According to ωB97M-V/SMD//B3LYP-D4, the aqueous oxidation of the Si-H bond of Si-H at a corner of a ten-atom cage cut from silicon and capped with H, as on a (111) face (a cluster model of silicon) by H2SO5 (3 extra explicit H2O, preassociated etchant at 1 mol/L, concerted oxidation) (remark: this method missed its lab check; probably too high, as this functional overestimates saddles with a long O-O bond) has an electronic energy of the transition state relative to the separated reactants (Si-O forms, H-O forms, Si-H breaks, O-O breaks and H transfer) of 97.2 kJ/mol.

At the ωB97M-V/SMD//B3LYP-D4 level, Nb-N scission by OH⁻ at an oxidized Nb nitride surface (aqueous, cluster model NbO(OH)2-NHNbO(OH)2) (reactants plus 3 explicit H2O, etchant conc. 1 M, hydrolysis route) (remark: this method missed its lab check; includes the metal's uptake of water; the metal may hold too few waters; forms with a further bridge, which can be much lower, were left out) shows a classical barrier height for Nb–N bond rupture relative to separated reactants of -184.3 kJ mol⁻¹ and an Eel(product complex) − Eel(separated reactants) of -257.3 kJ mol⁻¹.

According to ωB97M-V/SMD//B3LYP-D4, the aqueous cleavage of the In-N bond of In(OH)F(H2O)-NHIn(OH)2(H2O) (a cluster model of InN) by acid hydrolysis with H3O⁺ (3 further explicit waters, etchant at 1 mol/L, hydrolysis) (remark: this method missed its lab check; includes the metal's uptake of water; the metal may hold too few waters; forms with a further bridge, which can be much lower, were left out) has an electronic energy of the transition state relative to the separated reactants (In-N breaks and H transfer) of -89.1 kJ/mol and an Eel(product complex) − Eel(separated reactants) of -161.3 kJ mol⁻¹.